Simulation summary

crystal & symmetry & functional & volume [Å³/atom] \\
\hline
ZnIr2Sn2 intermetallic & No. 164 & MACE-MPA-0 (machine-learned potential) & 18.5 \\
SrAgZnSi2 & I-4m2 & DFT-PBEsol & 19.0 \\
MgGa3 intermetallic & No. 139 & PET-OMat-S (machine-learned potential) & 19.0 \\
double perovskite MgBa2TeO6 & - & DFT-PBEsol & 13.3 \\